InAlB2As4 (Pmm2) was studied in DFT (PBEsol), where its compression modulus equals 89 GPa.